| crystal | space group | case | method | remark | result |
|---|---|---|---|---|---|
| VTlK2Se4 | I-42m | (001) face, film thickness 15.3 Å | BEEF-vdW | doubtful: it includes the strain energy of another functional's geometry | γ_surf 0.22 J m-2 |
| CuAgCa4N2 | Amm2 | (110) face, film thickness 7.1 Å | N12 | doubtful: it includes the strain energy of another functional's geometry | γ_surf 1.10 J m-2 |
| GaRhU | P-62m | neutral vacancy on the Rh sublattice (next to 3 Ga and 6 U), 27-atom host supercell | GGA-PBEsol | - | mean outward displacement of first-shell atoms from the defect site -0.199 Å; displacement d_max of the most displaced host atom 0.703 Å |
| WNb2Se2Te4 | P3m1 | neutral antisite W on the Te sublattice (site 4 of 4), 36-atom host supercell | rVV10 | - | density of states within about 0.4 eV of the Fermi energy 0.524 states/eV per atom |